Calculated properties

monoclinic TiTa₅ (P2₁/m, no. 11), W replacing Ti (W(Ti)), site fraction 1/4 by PET-OMat-S (machine-learned potential) => substitution energy -0.31 eV
RuCu5 (C2/m), (100) surface, 7.7 Å film by optB88-vdW (remark: doubtful: it includes the strain energy of another functional's geometry) => surface energy σ 1.66 J/m2
tetragonal WMoGe₂Si₂(110) surface (P4/mmm, no. 123), film 9.2 angstroms in thickness by HSE06 (remark: doubtful: it includes the strain energy of another functional's geometry) => surface energy σ 2.31 J/m2
Hf₃PtS₈, neutral vacancy on the Hf sublattice (V(Hf)) (site 1 of 2) in a sheet, supercell size: 36 atoms by r2SCAN+D3(BJ) (remark: doubtful: the moment doesn't fit the electron count, so bands are partly filled on this k-mesh) => cell spin magnetic moment 3.506 Bohr magnetons, maximum site-projected spin moment 0.427 Bohr magnetons
cubic NiSn₂ (Fm3̄m, no. 225), neutral native Sn interstitial (Snᵢ), tin-rich, 24 atoms/cell by rev-vdW-DF2 (remark: doubtful: it includes the strain energy of another functional's geometry) => formation energy 3.97 eV
RhPdNiAl (F-43m) by PBEsol => heat of formation -0.50 eV per atom
monoclinic BaTiO₃ (Pm, no. 6), Ge replacing O (Ge(O)) (next to 1 Ti), site fraction 1/18 by HSE06 => theoretical largest spacing between adjacent energy levels near the Fermi level 1.690 eV, theoretical electronic gap between occupied and empty levels 1.356 eV; vs expt.: undoped BaTiO3 (perovskite): band gap 3.4 eV (thermal gap (electron-hole ionisation enthalpy), extrapolated to 0 K)
tetragonal Sc₂RuZn₄ (P4/nmm, no. 129), Cu replacing Zn (Cu(Zn)), site fraction 1/16 by BEEF-vdW (remark: doubtful: it includes the strain energy of another functional's geometry) => substitution energy 0.32 eV